DFT results

otherwise adsorbate-free InP(001) in the 2×4 mixed-dimer structure, reaction H2(g) + CH3* → H* + CH4(g) (exchange with a surface group; the molecule's H atom bonds to the surface group's C atom, and the rest of the molecule stays on the surface) at a surface In atom, a neighbouring P bears H, 2.77 nm² cell by HSE06-D3(BJ)//r2SCAN+rVV10 (remark: not checked against measurements) -> activation barrier (from the adsorbed state) 1.83 eV, transition-state energy (relative to the separated reactants) 1.75 eV, reverse barrier (from the adsorbed products) 2.40 eV
amorphous HfO2 with 6.7 OH per nm², reaction C2F3O2* + H* → CF3COOH at a full inhibitor layer of CF3COOH (bound by CF3COOH + OH* → C2O2F3* + H2O; 4.2 per nm²), 1.19 nm² cell by r2SCAN+rVV10 (remark: this method missed its lab check on layers' densities and losses; one patch of a glass that a learned potential made) -> activation barrier 1.66 eV, reaction energy (to the separated products) 1.73 eV
Si(001) surface with a 2×1 surface unit cell and Cl termination, reaction SiCl2(g) + Cl* → SiCl3* (insertion in a surface bond) at a surface Ge atom next to Ge, 2.36 nm² cell by transition-state theory on HSE06-D3(BJ)//r2SCAN+rVV10 (remark: not checked against measurements) -> log10 of the rate of crossing the barrier in s⁻¹ (from the gas at 1 Torr, per free site, 400 °C) 2.1, log10 of the rate of crossing the barrier in s⁻¹ (from the gas at 1 Torr, per free site, 600 °C) 2.0, log10 of the rate of crossing the barrier in s⁻¹ (from the gas at 1 Torr, per free site, 800 °C) 2.0, log10 of the rate of crossing the barrier in s⁻¹ (from the gas at 1 Torr, per free site, 1000 °C) 1.9, log10 of the rate constant of crossing the barrier in s⁻¹ (from the adsorbed state, 400 °C) 10.2, log10 of the rate constant of crossing the barrier in s⁻¹ (from the adsorbed state, 600 °C) 10.6
hydrolytic Si–O scission aided by H₃PO₄(aq) in the Si(CH₃)₂(OH)-OSi(OH)₃ cluster representing a low-k SiCOH dielectric, 3 further explicit waters, etchant at 1 mol/L, associative path by ωB97M-V/SMD//B3LYP-D4 (remark: this method missed its lab check) -> Gibbs energy of the reactant complex relative to the separated reactants (25 °C) 14.8 kJ/mol, Gibbs energy of the intermediate relative to the separated reactants (adduct, 25 °C) 100.3 kJ/mol, Gibbs energy of the product complex relative to the separated reactants (25 °C) 25.1 kJ/mol
Mo(110) with half a monolayer of O adsorbed at three-fold hollows in a (2×1) pattern, surface O atom (bonded to 3 Mo, and to Hf of the adsorbate; 0.1 Å above the adsorbate-free surface's top heavy atom; one of 2 alike) beside intact adsorbed Hf(OMe)4, coverage 0.89 per nm² by r2SCAN ΔSCF on r2SCAN+rVV10 geometries (remark: its lab check passed, but had no case like this) -> core-level O 1s binding energy (from the Fermi level, calibrated to one measured line) 530.60 eV
amorphous InGaZnO4 of low density (5.53 g/cm³), O atom (bonded to 2 In and 1 Ga at 1.83 to 2.11 Å), defect-free, quenched sample 2 by HSE06 on r2SCAN geometries (remark: such values missed their lab check; a learned potential made the glass) -> quadrupole coupling C_Q of ¹⁷O 5.75 MHz
OH-terminated amorphous SiO₂ (4.1 OH nm⁻²), gain peak (mostly the antisymmetric Si-O stretch of O bonded to two Si) in the infrared difference spectrum (after less before, reacting groups only, field normal to the surface, 20 cm-1 line width) of the step O-SiHCl2* + H2O → O-SiHCl(OH)* + HCl (earlier: SiHCl3 binds at O-H and loses Cl as HCl), 1.5 nm² cell by r2SCAN+rVV10 (remark: not checked against measurements; one small patch, and a learned potential made the glass; the product may have lower forms) -> infrared intensity gained (per cell, as that of one line of the same height) 230 km/mol
gaseous SI, name: sulfur monoiodide by ωB97X-D3(BJ) -> Hirshfeld charge on the S atom -0.08 e, Hirshfeld charge on the I atom 0.08 e, Hirshfeld spin population on the S atom 0.77, Hirshfeld spin population on the I atom 0.23